DFT results

An N atom (in C4H11NSi; bonded to 2 C and Si; accepting an H bond from O) of the adsorbed product of the step O-SiMe2(NMe2)* + H → O-SiMe(NMe2)(CH2)* + H2 (earlier: SiMe2(NMe2)2 binds at O-H and loses NMe2 as HNMe2) on α-cristobalite SiO2(101) with 4.9 single silanols per nm² (coverage 0.61 per nm²) was studied in HSE06 ΔSCF on r2SCAN+rVV10 geometries (remark: its lab check passed, but had no case like this; the product may have lower forms), where its N 1s binding energy (referenced to the vacuum level of the adsorbate-free surface, calibrated to one measured line) equals 404.59 eV.
an isolated pair of neutral Ni and Y atoms (lowest electronic state found, relative to the separate atoms) was studied in scalar-relativistic ωB97M-V (remark: not checked against measurements), where its interaction energy at a separation of 1.2 Å equals 37.60 eV, its interaction energy at a separation of 1.3 Å equals 22.11 eV, its interaction energy at a separation of 1.4 Å equals 12.49 eV, its interaction energy at a separation of 1.5 Å equals 6.607 eV, its interaction energy at a separation of 1.6 Å equals 3.065 eV and its interaction energy at a separation of 1.8 Å equals -0.278 eV.
an intermediate of the gas-phase abstraction Ta(CH3)3Cl2 + SiH3 → Ta(CH3)3Cl + SiH3Cl (doublet, with both the old and the new bonds) was studied in ωB97M-V//ωB97X-D3(BJ) (remark: not checked against measurements; strong spin-orbit coupling is left out), where its H − H(separated reactants) at 298 K equals -24.8 kJ mol⁻¹.
Within scalar-relativistic r2SCAN, an isolated neutral Zr–La atom pair (lowest-energy electronic state found) is found to have an energy gap between the two lowest electronic configurations found at 0.45 Å of 0.72 eV, an energy gap between the two lowest electronic configurations found at 0.5 Å of 0.01 eV, an energy gap between the two lowest electronic configurations found at 0.6 Å of 0.69 eV, an energy gap between the two lowest electronic configurations found at 0.7 Å of 0.02 eV, an energy gap between the two lowest electronic configurations found at 0.8 Å of 0.78 eV and an energy gap between the two lowest electronic configurations found at 1.1 Å of 0.18 eV.
Within rev-vdW-DF2, solid W(C4H6)(CO)4 (C4H6 has SMILES C=CC=C) (molecular solid, P-1, 2 f.u. per primitive cell, assumed isostructural with the chromium analogue) (remark: this method missed its lab check on differences between like compounds; this functional's sublimation energies depend on the pseudopotentials) is found to have a vibrationless sublimation energy Δ_subE at 0 K of 88.0 kJ mol⁻¹, a subl. enthalpy (298 K) of 82.5 kJ mol⁻¹, an E_coh (relative to isolated molecules at the in-crystal geometry) of 90.4 kJ mol⁻¹ and an energy of the gas-phase optimised molecule relative to the isolated molecule in its crystal conformation of -2.4 kJ mol⁻¹.
gaseous [MoF4]2 was studied in PBE0-D3(BJ) (remark: a ground state's spin is unsure), where its energy of the broken-symmetry singlet relative to the quintet equals 0.9 kJ/mol.
Within HSE06 on r2SCAN geometries, an O atom (bonded to 1 In, 2 Ga and 1 Zn; 3.89 Å from the defect) at interstitial H (charge +1; as a hydroxyl; nearest metals Ga at 2.4 Å, Zn at 2.5 Å, In at 2.9 Å, Zn at 2.9 Å and Zn at 3.0 Å) in amorphous InGaZnO4 with a low mass density of 5.24 g cm⁻³ (remark: such values missed their lab check; a learned potential made the glass; includes a lasting rearrangement of the glass; the sign means little, as η is near 1) is found to have a C_Q (e²qQ/h) of ¹⁷O of -2.74 MHz.
An F atom (bonded to Si, and to Al of the surface) of intact adsorbed SiMe3F on a-Al2O3 functionalized with OH at 7.2 groups/nm² (at a coverage of 0.90/nm²) was studied in r2SCAN ΔSCF on r2SCAN+rVV10 geometries (remark: its lab check passed, but had no case like this; one small patch, and a learned potential made the glass; the surface is metastable, as it has a lower form), where its F 1s binding energy (referenced to the vacuum level of the adsorbate-free surface, calibrated to one measured line) equals 692.71 eV.
Within rev-vdW-DF2, the reaction CHC* → C2* + H* on Ru(10-15) is found to have a r(C···H) of the scissile bond in the transition structure of 1.53 Å, an imaginary frequency of the transition state (magnitude, rigid slab) of 842 cm-1, a net atomic Bader charges summed over the adsorbate in the transition state of -0.88 e and a zero-point energy correction to the forward activation energy of -0.13 eV.
Within r2SCAN ΔSCF on r2SCAN+rVV10 geometries, a surface O atom (bonded to 3 Hf, and to Si of the adsorbate; 1.3 Å below the adsorbate-free surface's top heavy atom) beside reacted SiCl2 (split into ClSi (on Hf and O) and Cl (on Hf)) on HfO2(-111) (monoclinic, hydroxylated, 2.3 terminal OH nm⁻² + 2.3 bridging OH nm⁻²) (at a coverage of 0.76/nm²) (remark: its lab check passed, but had no case like this; other products may be lower) is found to have an O 1s binding energy (referenced to the vacuum level of the adsorbate-free surface, calibrated to one measured line) of 536.20 eV, an O 1s core-level shift with respect to the substrate line of 1.00 eV, an O 1s core-level shift excluding final-state screening, relative to the same line of the substrate of 0.65 eV and a core-hole screening contribution to the O 1s BE shift relative to the substrate signal of 0.35 eV.
The initial uptake of (cyclopentadienyl)trimethoxohafnium after the inhibitor bis(dimethylamino)dimethylsilane (100 Pa; a layer with a one-molecule gap in each cell wherever it stays) on bare W(110) versus amorphous Si3N4 with 4.3 NH2 and 4.3 NH per nm² (precursor at 10 Pa) was studied in transition-state theory on optB88-vdW//r2SCAN+rVV10 (no better than guessing on published processes) (remark: r2SCAN+rVV10 missed its lab check on sticking probabilities; first steps on ideal surfaces, not a film's selectivity; one patch of a glass that a learned potential made; the slab has a lower form; this approach missed its lab check on selectivity; uptake on W(110) may be too high), where its log10 of the relative uptake rate on W(110) versus Si3N4 at 150 °C equals 3.2, its log10 of the relative uptake rate on W(110) versus Si3N4 at 250 °C equals 3.8 and its log10 of the relative uptake rate on W(110) versus Si3N4 at 350 °C equals 4.5.
cubic Rh in Fm-3m, #225 (under uniaxial tension along [210], all other stress components relaxed) was studied in DFT-r2SCAN, where its lowest normal-mode frequency of a small supercell at tensile strain ε = 8.8% (centre-of-mass translations omitted, negative for an unstable mode) equals 1.42 THz.